DFT results

- TiTaVC2 (R3m): GGA-PBEsol volume 11.3 Å³/atom
- W2Mo (I4/mmm): GGA-PBE volume 16.0 Å³/atom